Crystal, Symmetry, System, Method, Total magnetic moment per atom [μB/atom], expt.
VSeTe, P-3m1, -, rev-vdW-DF2, 0.29, -
CoCl2 (cobaltous chloride), -, "atomically thin sheet, uniaxial strain of +0.75% parallel to the shortest primitive vector", GGA-PBEsol, 1.00, -
VTaS5, Pm, 0.5 GPa, GGA-PBE, 0.03, -
β-titanium(III) bromide, -, +3.6% (0001) biaxial strain, GGA-PBE, 0.06, -
Ti4CrC5, R-3m, "-1.5% biaxial strain in the (0001) plane, other dimensions held", LAK, 0.00, -
Cu3NiIr2Co2, P1, -0.8% (001) biaxial strain, GGA-PBE, 0.55, -
FeAlP2S6, -, "atomically thin sheet, uniaxial strain of +2.4% parallel to the shortest primitive vector", RPBE+U, 0.30, -
LaMnO3 (lanthanum manganese oxide), R-3c, FM spin arrangement, GGA-PBE, 0.77, -
PbMnBaAs, Imm2, -, GGA-PBE, 0.00, -
VNbTi2S8, Pmmm, shear strain of +1.5% between the [010] and [100] directions, GGA-PBE, 0.09, -
Fe6TiSi6, Cmmm, -, GGA-PBEsol, 0.00, -
Fe2MnPt3Ni2, Cmmm, -, LDA (VWN), 1.37, -
SrVB3O7, Cmme, -, PBE+U, 0.17, -
CrC2, P6/mmm, fixed CrB2 cell, GGA-PBEsol, 0.65, -
MnCuO2, P-1, -1.2% (100) biaxial strain, GGA-PBEsol, 0.00, -
Li2FeCuO4, I-4m2, -, GGA-PBE, 0.49, -
EuSrVO4, I4mm, +2% uniaxial strain along [100], GGA-PBEsol, 1.11, -
Ni3Pd3FeMn, P-4m2, +0.5% [110] uniaxial strain, GGA-PBE, 1.21, -
hcp cobalt metal, P6_3/mmc, -, GGA-PBEsol, 1.55, saturation moment per atom = 1.7 μB (0 K)
V6GdGe4Si2, P6/mmm, -, PBE+U, 0.54, -
Ga3Co2Ir, P4/mmm, 9 GPa, GGA-PBEsol, 0.08, -
Mn2Bi3O7, Cmc21, -, PBE+U, 0.75, -
VTiCr4C4, C2/m, fixed Cr4HfVC4 cell, r²SCAN, 0.53, -
Heusler Co2MnSi, Fm-3m, 5 GPa, GGA-PBEsol, 1.25, "Co2MnSi (L2_1 Heusler, Fm-3m) at ambient pressure: saturation moment per atom = 1.23 μB"